{"formula": "wolframite-type MoMnO₄", "xc": "r2SCAN+U", "mean Bader basin volume (Mn) [Å³]": 9.6, "mean Bader basin volume (Mo) [Å³]": 8.8, "mean Bader basin volume (O) [Å³]": 12.6}
{"formula": "orthorhombic Zn₂IrZr", "sg": "Pmmn", "xc": "r²SCAN", "mean Bader basin volume (Zr) [Å³]": 13.1, "mean Bader basin volume (Ir) [Å³]": 22.6, "mean Bader basin volume (Zn) [Å³]": 13.6}
{"formula": "tetragonal MgCN₂", "sg": "I4̄2d", "xc": "r²SCAN", "mean Bader basin volume (Mg) [Å³]": 5.5, "mean Bader basin volume (C) [Å³]": 7.0, "mean Bader basin volume (N) [Å³]": 21.2}
{"formula": "rhombohedral BiLaRa₂O₆", "sg": "R3̄", "xc": "r²SCAN", "mean Bader basin volume (Ra) [Å³]": 27.6, "mean Bader basin volume (La) [Å³]": 17.6, "mean Bader basin volume (Bi) [Å³]": 12.4, "mean Bader basin volume (O) [Å³]": 15.2}
{"formula": "AlCl3·6H2O", "sg": "R-3c", "xc": "r2SCAN+rVV10", "mean Bader basin volume (Al) [Å³]": 3.1, "mean Bader basin volume (O) [Å³]": 17.0, "mean Bader basin volume (H) [Å³]": 1.8, "mean Bader basin volume (Cl) [Å³]": 34.6}
{"formula": "tetragonal Pt₉Zr₂Sc", "sg": "P4/mmm", "xc": "r²SCAN", "mean Bader basin volume (Sc) [Å³]": 9.2, "mean Bader basin volume (Zr) [Å³]": 11.4, "mean Bader basin volume (Pt) [Å³]": 17.9}
{"formula": "Na3PbIn3I8", "sg": "R-3m", "xc": "r2SCAN+rVV10", "mean Bader basin volume (Na) [Å³]": 10.2, "mean Bader basin volume (Pb) [Å³]": 27.1, "mean Bader basin volume (In) [Å³]": 32.3, "mean Bader basin volume (I) [Å³]": 52.8}
{"formula": "rhombohedral Ba₃P", "sg": "R3̄m", "xc": "r2SCAN+rVV10", "mean Bader basin volume (Ba) [Å³]": 57.2, "mean Bader basin volume (P) [Å³]": 44.0}
{"formula": "RbZnInAs2", "sg": "C2/m", "xc": "r2SCAN+rVV10", "mean Bader basin volume (Rb) [Å³]": 29.9, "mean Bader basin volume (Zn) [Å³]": 15.8, "mean Bader basin volume (In) [Å³]": 23.6, "mean Bader basin volume (As) [Å³]": 35.5}
{"formula": "tetragonal BiZn₂Sc₅", "sg": "I4/mcm", "xc": "r²SCAN", "mean Bader basin volume (Sc) [Å³]": 14.3, "mean Bader basin volume (Zn) [Å³]": 29.3, "mean Bader basin volume (Bi) [Å³]": 40.9}
{"formula": "tetragonal MoSn₃Ba₄O₁₂", "sg": "I4/mmm", "xc": "r2SCAN+U", "mean Bader basin volume (Ba) [Å³]": 21.5, "mean Bader basin volume (Sn) [Å³]": 9.5, "mean Bader basin volume (Mo) [Å³]": 10.4, "mean Bader basin volume (O) [Å³]": 12.9}
{"formula": "orthorhombic Nd₂BaO₄", "sg": "Pnma", "xc": "r²SCAN", "mean Bader basin volume (Ba) [Å³]": 23.4, "mean Bader basin volume (Nd) [Å³]": 16.9, "mean Bader basin volume (O) [Å³]": 15.8}
{"formula": "monoclinic Al₃Ti₂Hf₄N₃", "sg": "C2/c", "xc": "r²SCAN", "mean Bader basin volume (Hf) [Å³]": 14.3, "mean Bader basin volume (Ti) [Å³]": 10.4, "mean Bader basin volume (Al) [Å³]": 21.4, "mean Bader basin volume (N) [Å³]": 11.6}
{"formula": "tetragonal AlScCa₂O", "sg": "P4/mmm", "xc": "r²SCAN", "mean Bader basin volume (Ca) [Å³]": 13.8, "mean Bader basin volume (Sc) [Å³]": 15.2, "mean Bader basin volume (Al) [Å³]": 43.8, "mean Bader basin volume (O) [Å³]": 14.4}
{"formula": "orthorhombic CoCaB₄", "sg": "Pbam", "xc": "r²SCAN", "mean Bader basin volume (Ca) [Å³]": 10.4, "mean Bader basin volume (Co) [Å³]": 10.0, "mean Bader basin volume (B) [Å³]": 8.9}
{"formula": "monoclinic InPt₄B", "sg": "C2/c", "xc": "r²SCAN", "mean Bader basin volume (Pt) [Å³]": 17.8, "mean Bader basin volume (In) [Å³]": 14.3, "mean Bader basin volume (B) [Å³]": 5.3}
{"formula": "CuAuO2", "sg": "R-3m", "xc": "r²SCAN", "mean Bader basin volume (Cu) [Å³]": 7.8, "mean Bader basin volume (Au) [Å³]": 18.2, "mean Bader basin volume (O) [Å³]": 10.4}
{"formula": "La6SbAs2P3", "sg": "C2/m", "xc": "r2SCAN+rVV10", "mean Bader basin volume (La) [Å³]": 23.0, "mean Bader basin volume (Sb) [Å³]": 41.1, "mean Bader basin volume (As) [Å³]": 36.1, "mean Bader basin volume (P) [Å³]": 33.9}
{"formula": "orthorhombic PuCuBaS₃", "sg": "Cmcm", "xc": "r²SCAN", "mean Bader basin volume (Ba) [Å³]": 26.4, "mean Bader basin volume (Cu) [Å³]": 13.6, "mean Bader basin volume (Pu) [Å³]": 19.9, "mean Bader basin volume (S) [Å³]": 28.1}
{"formula": "Zr3Ni2Zn3", "sg": "P-62m", "xc": "r²SCAN", "mean Bader basin volume (Zr) [Å³]": 14.7, "mean Bader basin volume (Ni) [Å³]": 17.1, "mean Bader basin volume (Zn) [Å³]": 18.5}
{"formula": "tetragonal Ta₂CN", "sg": "P4/mmm", "xc": "r²SCAN", "mean Bader basin volume (Ta) [Å³]": 10.8, "mean Bader basin volume (C) [Å³]": 11.4, "mean Bader basin volume (N) [Å³]": 10.4}
{"formula": "Sc3InO", "sg": "Pm-3m", "xc": "r²SCAN", "mean Bader basin volume (Sc) [Å³]": 12.5, "mean Bader basin volume (In) [Å³]": 37.4, "mean Bader basin volume (O) [Å³]": 12.3}
{"formula": "cubic OsSr₂H₆", "sg": "Fm3̄m", "xc": "r²SCAN", "mean Bader basin volume (Sr) [Å³]": 18.3, "mean Bader basin volume (Os) [Å³]": 19.2, "mean Bader basin volume (H) [Å³]": 9.1}
{"formula": "FeNiAl5", "sg": "Amm2", "xc": "r²SCAN", "mean Bader basin volume (Fe) [Å³]": 30.3, "mean Bader basin volume (Ni) [Å³]": 24.2, "mean Bader basin volume (Al) [Å³]": 8.3}